Simulation summary

compound  space group  case  method  remark  result
Hf0.5Zr0.5O2:(La,Ta) in the polar Pca2₁ phase, on 6.25% and 6.25% of cation sites respectively  -  uniform switching through the tetragonal structure, (001) film, ε_biax = 0%, one quasirandom Hf14Zr14La2Ta2O64 cell  DFT-LDA  the same calculation in r2SCAN+rVV10 missed its lab check; probably an upper bound; real films switch at far lower fields  homogeneous-switching coercive field from the path's steepest slope, forward 10.3 MV/cm; E_c,int from the path's maximum slope, backward direction 10.3 MV/cm
amorphous indium zinc oxide with an atomic In:Zn ratio of 5:1  -  O atom (neighbours In at 2.07 Å (which has 5 O), In at 2.10 Å (6 O), In at 2.20 Å (6 O)), quenched sample #2, defects: none, rearranged to lower energy, broadening: 1 eV, energy calibration: measured ZnO peak  LAK with a full core hole on r2SCAN geometries  not checked against measurements; a learned potential made the glass  O K-edge XAS peak cross-section (1st of 4 peaks) 0.86 Mb; O K-edge XAS peak cross-section (peak 2 of 4) 0.74 Mb; O K-edge NEXAFS cross section at the 3rd of 4 maxima 0.77 Mb; O K-edge XAS intensity at the top of peak 4 of 4 (as a cross section) 0.43 Mb
α-aluminum oxide  -  substitutional Tc on the Al site (TcAl), charge +2, spin 1, about C1 symmetry, nucleus: O with 3 Al at 1.88 to 2.04 Å and 1 Tc at 1.93 Å, 1.93 Å from the atom with the most spin  r2SCAN on HSE06 geometries  in a test radical the isotropic part was over 25% off the all-electron value  ¹⁷O isotropic hyperfine coupling constant -8.57 MHz; axial component of the ¹⁷O hyperfine tensor, (A∥ − A_iso)/2 5.11 MHz
3C-silicon carbide  F-43m, cubic  substitutional Pt on the Si site (PtSi), spin magnetic moments of 2 and 3 μB in charge states 0 and -1, respectively  HSE06 hybrid DFT  the spin is unsure  mass-weighted displacement ΔQ between charge states 0 and -1 0.75 amu^½ Å; max. atomic displacement, 0/-1 0.06 Å